* Ag2MgGaS4 (#82): r2SCAN meta-GGA magnetization 0.034 T, spin polarisation P(EF) -15 %
* La2AgSn (#11): r2SCAN meta-GGA magnetization 0.092 T, spin polarisation P(EF) 48 %
* BiZrIrO6 (#163): r2SCAN meta-GGA magnetization 0.19 T, spin polarisation P(EF) -100 %
* Na2MgPuCl8 (P2/m): r²SCAN+rVV10 magnetization 0.15 T
* Ta4Fe2N (Fd-3m): r2SCAN meta-GGA magnetization 0.54 T, spin polarisation P(EF) 4 %
* Ag3UI2Cl6 (#12): r²SCAN+U magnetization 0.032 T
* Cr2P4O13 (#14): r²SCAN+U magnetization 0.31 T
* V2CrAs4 (C2/m): r2SCAN meta-GGA magnetization 0.39 T, spin polarisation P(EF) 18 %
* RbNpSeS (R3m): r²SCAN+rVV10 magnetization 0.38 T
* EuOs4B4 (#86): r2SCAN meta-GGA magnetization 0.59 T, spin polarisation P(EF) -1 %
* Rb2UBr5 (#62): r²SCAN+U magnetization 0.12 T
* Co3Ni4Ir2 (#12): r2SCAN meta-GGA magnetization 1.20 T, spin polarisation P(EF) -61 %